DFT results

With r2SCAN+U, we obtain for Mn₄ZnF₁₀ [R-3m, No. 166] (remark: has imaginary modes) a most imaginary phonon frequency of -118 cm-1, a highest phonon frequency of 447 cm-1 and a highest longitudinal phonon frequency at gamma of 438 cm-1.
With r2SCAN+rVV10, we obtain for In2(O2)F6 [Fmmm] (remark: has imaginary modes) a most imaginary phonon frequency of -13 cm-1 and a highest phonon frequency of 1615 cm-1.